NaCaLaCl6 (P312) was studied in AM05, where its hole effective mass mh* harmonically averaged over directions equals 1.496 m_0, its arithmetic mean of the Voigt and Reuss shear moduli equals 10.61 GPa, its modulus of elasticity (Hill average) equals 28.35 GPa, its elastic stiffness constant C11 equals 41.70 GPa and its elastic stiffness constant C12 equals 23.48 GPa.

ordered Ge0.25Si0.75O2 (C2) (-2.25% (001) biaxial strain) was studied in PBE, where its hole effective mass mh* harmonically averaged over directions equals 2.442 m_0, its E_strained − E_unstrained equals 3.535 meV atom⁻¹ and its ⟨σ∥⟩ (tension positive) equals -1.318 GPa.